compound & symmetry & case & method & modulus of rigidity at low strain [GPa] \\
\hline
SiC & P63mc & 4H polytype, in shear on (11-22) along [-1-123], other stresses relaxed & r2SCAN & 191 \\